Computed values

When the (100) surface of Heusler Ru2TaGa (Fm-3m) is calculated with DFT-r2SCAN, the WF is 3.6 eV.